Simulation summary

At the transition-state theory on HSE06-D3(BJ)//r2SCAN+rVV10 level, the etch step (*Si)3SiH + I(g) → (*Si)3Si• + HI(g) (I• taking H) on Si(111) surface with each topmost Si atom bonded to one H atom (supercell cross-section 1.15 nm²) (remark: this method missed its lab check on barriers; semilocal DFT tends to lower or remove radicals' barriers; the products lie above the transition state; the saddle may be that of another motion) shows a base-10 logarithm of the first-order rate constant in s⁻¹ for reaction of the adsorbed reactant at 25 °C of 8.4, a base-10 logarithm of the first-order rate constant in s⁻¹ for reaction of the adsorbed reactant at 250 °C of 10.9 and a base-10 logarithm of the first-order rate constant in s⁻¹ for reaction of the adsorbed reactant at 600 °C of 12.3. According to RPBE, Ru_5 on TiN(111) whose next N layer is fully replaced by NH (lowest-energy geometry found, no chemical reaction with the support) (remark: the same calculation in r2SCAN+rVV10 missed its lab check; a much lower form may have been missed; rests on an intact structure that is metastable against reacting with the surface; an idealized termination) has an energy gain per atom on clustering of isolated adatoms (positive if clustering is favourable) of 0.81 eV, a reaction energy for cluster(N) → cluster(N−1) + isolated adatom, all adsorbed of 1.38 eV, an energy per metal atom referenced to the bulk phase of the metal of 2.69 eV, an energy released per atom on forming the adsorbed cluster from free gas-phase atoms (positive if exothermic) of 3.28 eV and an E_3 + E_2 − EN (adsorbed clusters, N the total number of atoms) of 3.00 eV. At the r2SCAN-D4/SMD//B3LYP-D4 level, neutral aqueous hydrolysis of Si(OH)₃–OSiF₃ (a cluster mimicking SiO₂) at the Si–O bond (3 additional explicit water molecules, pure water, associative pathway, not the lowest one found) (remark: this method missed its lab check) shows a Gibbs free energy of activation ΔG‡ at 25 °C for the greatest climb from the reactants or any previously reached minimum of 75.7 kJ mol⁻¹. Experiment gives Be2Hf (P6/mmm) a = 3.783, c = 3.163 Å (AlB2 type, X-ray diffraction). At the RPBE level, hexagonal Be₂Hf in P6/mmm (remark: the lattice has imaginary phonons at 295 K in one or more functionals) shows a unit cell dimension a of 3.8093 angstrom and a c lattice constant of 3.2039 angstrom.